{"compound": "2H-tin disulfide", "space_group": "P-3m1, No. 164", "system": "Ga(Sn)", "method": "r2SCAN+rVV10 with HSE06 band edges", "full width at half maximum of the emission band at 300 K for electron capture at charge 0 [eV]": 0.40}
{"compound": "antipolar orthorhombic hafnium oxide", "system": "Ta(Hf)", "method": "r2SCAN with HSE06 band edges", "full width at half maximum of the emission band at 300 K for hole capture at charge 0 [eV]": 0.63}
{"compound": "monoclinic IrSbAs", "space_group": "P2₁/c, No. 14", "system": "Se(As)", "method": "r2SCAN with HSE06 band edges", "remark": "further charges may be stable", "full width at half maximum of the emission band at 300 K for hole capture at charge -1 [eV]": 0.28}
{"compound": "orthorhombic CaZr₂TeO₈", "space_group": "Cmmm, No. 65", "system": "Ca(Zr)", "method": "r2SCAN with HSE06 band edges", "full width at half maximum of the emission band at 300 K for electron capture at charge -1 [eV]": 0.78}
{"compound": "beta-gallium oxide", "space_group": "C2/m, No. 12", "system": "Co(Ga), Wyckoff 4i, at 0.34 0 0.19 in direct coordinates", "method": "HSE06 hybrid DFT", "remark": "further charges may be stable", "full width at half maximum of the emission band at 300 K for electron capture at charge +1 [eV]": 0.59}
{"compound": "MgSb2O4", "space_group": "P42/mbc", "system": "interstitial Mg", "method": "r2SCAN with HSE06 band edges", "remark": "further charges may be stable", "full width at half maximum of the emission band at 300 K for hole capture at charge +1 [eV]": 0.50}
{"compound": "orthorhombic SrCa₂Te₃", "space_group": "Immm, No. 71", "system": "V(Te), 4j, frac. coords. 0.5 0 0.17", "method": "r2SCAN+rVV10 with HSE06 band edges", "remark": "further charges may be stable", "full width at half maximum of the emission band at 300 K for electron capture at charge +2 [eV]": 0.36}
{"compound": "monoclinic K₃PaSn₂S₆", "space_group": "C2/m, No. 12", "system": "W(Pa)", "method": "r2SCAN+rVV10 with HSE06 band edges", "full width at half maximum of the emission band at 300 K for hole capture at charge -1 [eV]": 0.31}
{"compound": "orthorhombic Lu₂WO₆", "space_group": "P2₁2₁2₁, No. 19", "system": "Luᵢ", "method": "r2SCAN with HSE06 band edges", "remark": "further charges may be stable", "full width at half maximum of the emission band at 300 K for hole capture at charge +2 [eV]": 0.60}
{"compound": "monoclinic zirconia", "system": "Ce(Zr)", "method": "HSE06 hybrid DFT", "remark": "further charges may be stable", "full width at half maximum of the emission band at 300 K for hole capture at charge -1 [eV]": 0.68}
{"compound": "wolframite indium tantalate", "space_group": "P2/c, No. 13", "system": "V(Ta)", "method": "r2SCAN with HSE06 band edges", "remark": "further charges may be stable", "full width at half maximum of the emission band at 300 K for hole capture at charge -2 [eV]": 0.70}
{"compound": "tetragonal BeAl₂SiN₄", "space_group": "I-42m, No. 121", "system": "Mn(Al)", "method": "r2SCAN with HSE06 band edges", "full width at half maximum of the emission band at 300 K for electron capture at charge +1 [eV]": 0.64}